Formula, Symmetry, Functional, Heat of formation [eV per atom]
monoclinic Rb3PrNd2Te6, #12, r²SCAN+rVV10, -1.67
monoclinic Er3FeSi3, #12, DFT (r2SCAN), -0.77
C14H16AuS6, P-1, r²SCAN+rVV10, -0.03
Hf2CoGe, Amm2, DFT (r2SCAN), -0.56
RbCO, I4/mmm, DFT (r2SCAN), -0.92
KBe2H5, C2, DFT (r2SCAN), -0.24
trigonal AcAlV2O8, #164, DFT (r2SCAN), -3.06
La2Zn7Ge, P-4m2, DFT (r2SCAN), -0.42
orthorhombic Sc2MoC3, #55, DFT (r2SCAN), -0.48
NaNF, P21/c, DFT (r2SCAN), -1.91
monoclinic Ra2Mg3H10, #12, DFT (r2SCAN), -0.43
hexagonal ordered Ba0.5Ca0.5Au, #194, DFT (r2SCAN), -0.74
tetragonal CaNiRh2B, #123, DFT (r2SCAN), -0.43
orthorhombic CsCa2Cl5, #71, r²SCAN+rVV10, -2.71
monoclinic ZrZnIn, #12, DFT (r2SCAN), -0.35
monoclinic VFe3Co2, #12, DFT (r2SCAN), -0.10